DFT results

interstitial H near the interface of HfO2 on Ge(001), 0.2 Å into the amorphous HfO2 from interface 1, the upper (001) face of Ge against HfO2, bonded to 1 O at charge +1, bonded to 1 O at charge -1
functional: r²SCAN
remark: one site in one model; includes a wider rearrangement of the stack; the H stays a proton, with its electrons on the stack's own atoms; its depth differs with its charge; the same calculation in HSE06 missed its lab check
effective correlation energy U_eff at charge state 0: -0.28 eV

perovskite (BaZrO3)_8 containing 1 Zr-site In and 1 O-site F, most favorable arrangement found, cell and ions relaxed, space group Pm, pseudo-cubic axes with a ≤ b ≤ c, monodomain fixed-strain response at 0 K
functional: GGA-PBEsol
remark: not checked against measurements; the cell is polar, so this may be a frozen ferroelectric's response; its symmetry isn't settled
effective dielectric constant along the c axis over a ±1 MV/cm field range: 50.9
induced polarization P_ind at E = 1 MV/cm (along c, stiffer polarity): 4.41 μC cm⁻²
stored energy density U for a 1 MV/cm field in the less polarizable sense of the c axis: 2.19 J/cm³
P_ind (1 MV/cm, c axis, softer polarity): 4.43 μC cm⁻²
stored energy density W at E = 1 MV/cm (E ∥ c, softer sense): 2.20 J/cm³

SiH3 on Si-terminated Mo3Si(110) with 14.8 preadsorbed Si atoms per nm², 1.35 nm² surface supercell
functional: rev-vdW-DF2
remark: the surface itself rearranges; the layer has a lower arrangement that the search missed
net atoms-in-molecules (AIM) charge of the adsorbate: 0.09 e
adsorption-induced work function change: -0.03 eV
highest unscaled harmonic adsorbate frequency ω_max: 2150 1/cm

hexagonal N6Ta5 [P63/mcm, #193], Fe_N
functional: RPBE on r2SCAN geometries
remark: not checked against measurements
dissolution energy of Fe with bulk Fe and N2 as reference states: 3.00 eV

gallium(III) nitride, Cd_Ga–Cd_Ga pair, charge +1, spin 3/2, about C1 symmetry, nucleus: Ga with 4 N at 1.94 Å, 5.18 Å from the atom with the most spin
functional: PBEsol on HSE06 geometries
remark: the isotropic part lacks core polarization
isotropic hyperfine parameter a(⁶⁹Ga): -13.5 MHz
Ga-69 dipolar hyperfine constant A_dip (A∥ = A_iso + 2A_dip): 0.40 MHz

ordered Hf0.5Zr0.5O2 [Pc, #7], F_O–W_Hf pair, polar orthorhombic phase, Hf and Zr in alternate (001) planes, charge 0, spin 3/2, on the O site with 2 Hf and 1 Zr at a mean 2.11 Å, about C1 symmetry, nucleus: Zr with 7 O at 2.04 to 2.29 Å, 3.42 Å from the atom with the most spin
functional: DD-PBE0 on HSE06 geometries
spin density integrated over the atom's Voronoi cell: 0.012 electrons

Ru(0001), with a quarter layer of O in hcp hollows (2×2), Si atom (bonded to 3 H and N, and to Ru of the surface) of intact adsorbed SiH3(NEt2), coverage 0.99 per nm²
functional: RPBE ΔSCF on r2SCAN+rVV10 geometries
remark: its lab check passed, but had no case like this; at best metastable, as a reacted form is lower
Si 2p3/2 binding energy (referenced to the Fermi level, calibrated to one measured line): 100.52 eV

excess Ge atom in non-crystalline Ta3N5, charge +4 e, most stable site in each amorphous cell, cell-averaged
functional: r²SCAN
remark: a learned potential made the glass
net atomic charge of Ge from Bader analysis: 2.14 e
total magnetisation: 0.0 Bohr magnetons

amorphous GaZnO_x (Ga/Zn = 1/1), O atom (bonded to 2 Ga and 1 Zn; 3.31 Å from the defect) at an O vacancy holding one H (charge +1; as H on metal; the missing O was bonded to 2 Ga and 2 Zn; nearest metals Ga at 1.8 Å, Ga at 2.1 Å, Zn at 2.4 Å, Zn at 2.4 Å and Zn at 3.5 Å)
functional: r²SCAN
remark: not checked against measurements; a learned potential made the glass; without the cell's charged background, about 0.2 eV higher per unit of positive charge; with the core hole its sign may differ
ΔE_B(O 1s, initial state) with respect to the pristine-film O average: -0.22 eV
initial-state contribution to the O 1s binding energy shift, referenced to the same atom with no defect present: 0.03 eV

amorphous InGaO_x (In/Ga = 1/2), Ga atom (bonded to 4 O; 3.73 Å from the defect) at interstitial H (charge -1; as H on metal; nearest metals Ga at 1.6 Å, Ga at 2.0 Å, Ga at 2.9 Å, Ga at 3.0 Å and In at 3.1 Å)
functional: r²SCAN
remark: not checked against measurements; a learned potential made the glass; usually not the lowest form at this charge; without the cell's charged background, about 0.2 eV higher per unit of positive charge; with the core hole its sign may differ
ΔE_B(Ga 1s, initial state) with respect to the pristine-film Ga average: -0.20 eV
initial-state contribution to the Ga 1s binding energy shift, referenced to the same atom with no defect present: -0.19 eV

4H-carborundum [P63mc, #186], C_Si–F_C pair, occupying the hexagonal Si and quasi-cubic (k) C sites, and after gaining an electron the hexagonal C and hexagonal Si sites, net magnetization 1 μB in charge state -2 and 0 μB in charge state -3, metastable in charge state -3
functional: r²SCAN
remark: one charge is never the lowest (negative U); one charge would lose its carrier to a band; this method missed its lab check
(2-/3-) thermodynamic transition level above the valence band edge: 2.76 eV
(2-/3-) thermodynamic transition level below the conduction band edge: -0.15 eV

a shorted capacitor of tetragonal (P4mm) PbZr0.5Ti0.5O3 (001) between Cr(001) electrodes, 16 cation planes thick, ending in (Zr,Ti)O2 below and PbO above, ordered alloy, bcc Cr strained to fit the film, abrupt single-domain model, polarized away from the top interface
functional: LDA on r2SCAN+rVV10 geometries
remark: the same calculation in HSE06 missed its lab check; sensitive to spin; carriers spilled into the film in r2SCAN+rVV10, so barriers and fields reflect a pinned band edge, not the interface; electrons in the film probably pin an interface's barrier
electron barrier height for polarization directed away from the interface: 0.14 eV
Schottky barrier for electrons Φ_Bn (P toward the contact): -0.10 eV
φ_Bp at the interface where P points from the electrode into the film: 2.20 eV
hole Schottky barrier height with polarization pointing toward the interface: 2.44 eV

intermediate of the gas-phase reaction Ru(C2H5)Cp(CO)2 + C6H5OH → Ru(OC6H5)Cp(CO)2 + C2H6, singlet, in which the incoming O or N is bound to a CO's carbon; second reactant: a molecular model of a phenolic hydroxyl; surface modeled: an oxidised carbon mask, or a resist
functional: ωB97X-D3(BJ)
Ru–C distance (bond broken in the reaction): 2.60 Å
MBO(Ru–C) for the bond broken during the reaction: 0.23
H–O distance (bond broken in the reaction): 2.36 Å
MBO(H–O) for the bond broken during the reaction: 0.00
r(Ru–O) for the bond made in the reaction: 2.89 Å
Mayer bond order for the ruthenium–oxygen bond established in the course of the reaction: 0.00

otherwise H-terminated Si(110), band of the Si-Si stretch of SiH2 bonded to two Si (mixed with the Si-Si stretch of SiH3 bonded to Si; one mode per cell) at the reacting site before the step Si2H5* → SiH* + SiH4(g) (at two bonded surface atoms (Si-Si2H5 and Si-H)), 1.3 nm² supercell
functional: GGA-PBEsol
remark: not checked against measurements; less sure, as it couples to atoms that were held; rough, from few k-points
in-plane IR intensity per cell (x + y): 11 km/mol

magnesia, Os_Mg, M_tot = 0 μ_B at q = 0, M_tot = 1 μ_B at q = -1
functional: DD-r2SCAN
remark: such values missed their lab check
vertical photoionisation energy for electron release from charge state -1: 2.97 eV
vertical emission energy for radiative hole capture at charge state -1: 5.65 eV

amorphous indium gallium zinc oxide with an atomic ratio of In:Ga:Zn = 1:1:2, O atom (bonded to 2 In and 1 Zn; 3.91 Å from the defect) at interstitial H (charge +1; as a hydroxyl; nearest metals Zn at 2.4 Å, In at 2.6 Å, In at 2.7 Å, Zn at 2.9 Å and Zn at 3.0 Å)
functional: r²SCAN
remark: not checked against measurements; a learned potential made the glass; without the cell's charged background, about 0.2 eV higher per unit of positive charge; with the core hole its sign may differ
ΔE_B(O 1s, initial state) with respect to the pristine-film O average: -0.15 eV
initial-state contribution to the O 1s binding energy shift, referenced to the same atom with no defect present: 0.11 eV